Simulation summary

Hf3Pd12Ag intermetallic (space group P4/mmm, no. 123)
functional: r2SCAN
⟨q_Bader⟩(Hf): 1.85 e
⟨q_Bader⟩(Pd): -0.47 e
⟨q_Bader⟩(Ag): 0.11 e

MnCr2Ti3P6O24 (space group P1, no. 1)
functional: r²SCAN+U
conduction-band effective mass at 8° from [101]: 20 m_e

CrRhGa2 intermetallic (space group Fm-3m, no. 225)
functional: r2SCAN
V/N: 13.9 Å^3/atom

C12H12CoN10O2 (space group P21/c, no. 14)
functional: r²SCAN+rVV10
net spin moment: 0.00 μ_B/atom

Ba2AuBi2 intermetallic (space group C2/m, no. 12)
functional: r²SCAN+rVV10
stiffness coefficient c46: 2.6 GPa

VMo4Ir5 intermetallic (space group P4/mmm, no. 123)
functional: r2SCAN
EFG tensor eigenvalue Vzz for V: 1.03 ×10²¹ V/m²
(Vxx − Vyy)/Vzz at the V site: 0.00
absolute value of eQV_zz/h at the vanadium nucleus: 1.29 MHz
highest NQR transition frequency for V: 0.277 MHz

Rb2Zn(SeO3)2 (space group R-3m)
functional: r²SCAN + SOC
r2SCAN-calculated gap including spin-orbit effects: 4.80 eV

Cs3NaMg2Pb2 (space group Pm)
functional: r2SCAN
valence-band separation Ev1 − Ev2: 0.15 eV

half-Heusler SnPdTi
functional: r2SCAN
Pd–Sn nearest-neighbor distance: 2.67 Å
Ti–Pd nearest-neighbor distance: 2.67 Å

Na2Si2Se5 (space group Cmcm, no. 63)
functional: r²SCAN+rVV10
m*_DOS (electrons): 0.84 m_e
NC (300 K): 1.9e+19 cm^-3
energy separation to the next conduction band: 0.15 eV
effective mass of holes: 1.3 m_e
density of states effective mass of holes: 3.9 m_e
valence band effective density of states Nv at room temperature: 2e+20 cm^-3

GaBr2F (space group Pnna, no. 52)
functional: r²SCAN+rVV10
me*: 0.50 m_e

Zr2AtCl5 (space group Amm2, no. 38)
functional: r²SCAN+rVV10 shifted to the HSE06 gap
n(0): 3.20
electronic part of the relative permittivity (εel): 10.3
double refraction at long wavelengths: 2.829
birefringence Δn at 589 nm: 1.590
threshold energy for direct absorption of 1 per micrometer: 0.92 eV
calculated energy difference ΔE (absorption onset minus band gap): 0.09 eV

Rb4MgU3O12 (rubidium magnesium uranium oxide) (space group Im-3m, no. 229)
functional: r2SCAN
heat of formation: -2.95 eV/atom

K3NdPm2Te6 (potassium neodymium promethium telluride) (space group C2/m, no. 12)
functional: r²SCAN+rVV10 shifted to the HSE06 gap
refractive index n for 589 nm light polarised normal to (001): 2.62
refractive index n along [010] at λ = 589 nm: 2.97
refractive index along the a axis at 589 nm: 2.97

BaPdCu2Ga4 (space group R-3m)
functional: r2SCAN
optical reflectivity R at 450 nm: 45 %
optical reflectivity R at 550 nm: 54 %
optical reflectivity R at 633 nm: 58 %
optical reflectivity R at 650 nm: 59 %

RbNCl (space group P21/c, no. 14)
functional: r²SCAN+rVV10 shifted to the HSE06 gap
threshold energy for direct absorption of 1 per micrometer: 5.71 eV
calculated energy difference ΔE (absorption onset minus band gap): 0.11 eV
threshold energy for direct absorption of 10 per micrometer: 5.95 eV
direct-transition absorption coefficient α(589 nm): 0.00 per μm
ideal solar cell efficiency for a 0.5 μm thick absorber with direct absorption only: 0.0 %